Computed values

At the DFT-r2SCAN level, an O atom (bonded to 1 In, 1 Ga and 1 Zn at 1.88 to 2.20 Å) in melt-quenched amorphous InGaZnO$_{4}$ (quench rate 3 K/ps) (defect-free, quenched sample 2) (remark: such values missed their lab check; a learned potential made the glass) shows a nuclear quadrupole coupling constant C_Q of ¹⁷O of 4.07 MHz and an asymmetry η$_{Q}$ of the quadrupole coupling tensor of 0.72.